{"compound": "SiTe2", "space_group": "Fdd2, no. 43", "method": "r2SCAN", "volume [A^3/atom]": 40}
{"compound": "C2S2Ti3Zr", "space_group": "P3m1, no. 156", "method": "HSE06", "volume [A^3/atom]": 13}
{"compound": "Ca2LaNiSr", "space_group": "P4/mmm, no. 123", "system": "biaxial ε∥ = -0.75%, (100) plane", "method": "SevenNet-l3i5 (machine-learned potential)", "volume [A^3/atom]": 36}
{"compound": "Al3In3NP5", "space_group": "P3m1, no. 156", "system": "ε_[1-100] = +1%, uniaxial", "method": "r²SCANh", "volume [A^3/atom]": 21}
{"compound": "CoNb4PdTi6", "space_group": "I4/mmm, no. 139", "method": "PBEsol", "volume [A^3/atom]": 16}
{"compound": "AuCu2In3Ni3Pd3", "space_group": "P-1, no. 2", "method": "r2SCAN", "volume [A^3/atom]": 15}
{"compound": "HfMgTi2", "space_group": "P4/mmm, no. 123", "method": "r2SCAN", "volume [A^3/atom]": 19}
{"compound": "ScZrAg4Ga2", "space_group": "P-6m2", "method": "PBEsol", "volume [A^3/atom]": 18}
{"compound": "Al2B2NP3", "space_group": "C2, no. 5", "method": "vdW-DF3-opt2", "volume [A^3/atom]": 13}
{"compound": "SSeSi", "space_group": "C2/m, no. 12", "system": "at 4 gigapascals", "method": "PET-OMat-S+D3(BJ) (machine-learned potential)", "volume [A^3/atom]": 21}
{"compound": "Mg5O6Zn", "space_group": "P-6m2, no. 187", "system": "at 4 gigapascals", "method": "LDA", "volume [A^3/atom]": 11}
{"compound": "SnSTe", "space_group": "P63mc", "method": "rVV10", "volume [A^3/atom]": 28}
{"compound": "Co9Ta2Ti", "space_group": "P-3m1, no. 164", "system": "biaxial ε∥ = -1.5%, (0001) plane", "method": "r²SCAN+SOC", "volume [A^3/atom]": 11}
{"compound": "Ge5S2SnTe4", "space_group": "Cm, no. 8", "system": "ε_[100] = -2%, uniaxial", "method": "HSE06", "remark": "doubtful: the cells may differ in a second way, such as a distortion that only some of them made, so their differences needn't come from the stated change", "volume [A^3/atom]": 27}
{"compound": "Al2In2P3Sb", "space_group": "Amm2, no. 38", "method": "PBEsol", "volume [A^3/atom]": 25}
{"compound": "NS2", "space_group": "Im-3, no. 204", "method": "PET-OMat-S+D3(BJ) (machine-learned potential)", "volume [A^3/atom]": 20}